A Ge–N defect pair (Ge(Si)–N(Si)) in diamond cubic Si (Fd-3m, #227) (charge 0, spin 1/2, about C3v symmetry, nucleus: Si with 4 Si at 2.35 to 2.36 Å, 5.86 Å from the atom with the most spin, mean of 3 alike) was studied in HSE06 (remark: sensitive to the k-mesh; the isotropic part lacks core polarization), where its ²⁹Si HFC Axx (principal value of smallest magnitude) equals -16.9 MHz, its intermediate-magnitude principal value of the ²⁹Si hyperfine tensor equals -17.5 MHz and its largest-magnitude principal value of the ²⁹Si hyperfine tensor equals -23.5 MHz.